Computed values

When In substituting for Sn (site 4 of 5) in AuCu6Sn5 in Pm (1 in 10) is calculated with r2SCAN+SOC, the N(E) within ~0.4 eV of EF is 0.350 states/eV per atom. We ran optB86b-vdW on the neutral Ni self-interstitial in Ni4Ag3In3 in P-3m1 (30-site supercell) and found that its N(E) within ~0.4 eV of EF is 0.570 states/eV per atom. When Sn substituting for Si (12-fold site) in Cr2Nb2C3Si in P3m1 (25% Sn) is calculated with DFT (r2SCAN), the N(E) within ~0.4 eV of EF is 0.438 states/eV per atom, the spin polarization near the Fermi level is 24.76 %, the total magnetic moment per cell is 17.22 Bohr magnetons and the highest spin moment of any atom is 2.202 Bohr magnetons. We ran DFT (PBEsol) on a neutral Au interstitial in CaAu7 in Fm-3m (32-atom cell) and found that its N(E) within ~0.4 eV of EF is 0.295 states/eV per atom. We ran hybrid DFT (HSE06) on the neutral Ca self-interstitial in Ca3Au2Ga7 in C2/m (36-site supercell) and found that its N(E) within ~0.4 eV of EF is 0.274 states/eV per atom. When Sc6PtTe2 in P31m is calculated with HISS, the N(E) within ~0.4 eV of EF is 0.712 states/eV per atom. We ran HISS on neutral Rh on the Ni site in TaRh2Ni in P4/mmm (32-site supercell) and found that its N(E) within ~0.4 eV of EF is 0.475 states/eV per atom. We ran BEEF-vdW on VPd5 in Cmmm and found that its N(E) within ~0.4 eV of EF is 1.137 states/eV per atom, its spin polarization near the Fermi level is 36.35 % and its highest spin moment of any atom is 1.079 Bohr magnetons. We ran DFT (PBEsol) on a neutral interstitial H atom in Sr3Ir4Sn4 in I-42m (33-site supercell) and found that its N(E) within ~0.4 eV of EF is 0.438 states/eV per atom. When substitutional Hf on the Ta site (site 1 of 2) in Ta3Mo13 in Amm2 (1-in-6 replacement) is calculated with HSE12s, the N(E) within ~0.4 eV of EF is 0.415 states/eV per atom. We ran SCAN on a neutral interstitial O atom in MoPd9Ag2 in P4/mmm (24-site supercell) and found that its N(E) within ~0.4 eV of EF is 0.751 states/eV per atom. We ran DFT (r2SCAN) on substitutional P on the As site in UCu2As2 in P-3m1 (1-in-18 replacement) and found that its N(E) within ~0.4 eV of EF is 0.556 states/eV per atom, its spin polarization near the Fermi level is 60.67 %, its total magnetic moment per cell is 18.54 Bohr magnetons and its highest spin moment of any atom is 2.078 Bohr magnetons.